DFT results

trigonal MnTiSb$_{2}$ [#164], uud state; r2SCAN; DOS within ~0.4 eV of E$_{F}$: 0.529 states/eV per atom; spin polarization P close to the Fermi level: -0.61 %; maximum spin magnetic moment on a single atom: 3.921 μ_B
tetragonal Ti$_{8}$Mn$_{3}$Ag [#123]; LDA; DOS within ~0.4 eV of E$_{F}$: 1.185 states/eV per atom
V2Ti2O7 [C2/m]; LDA; DOS within ~0.4 eV of E$_{F}$: 0.510 states/eV per atom; spin polarization P close to the Fermi level: 95.16 %; maximum spin magnetic moment on a single atom: 1.798 μ_B
tetragonal CaCu$_{4}$Sb$_{2}$ [#136]; OFR2; DOS within ~0.4 eV of E$_{F}$: 0.271 states/eV per atom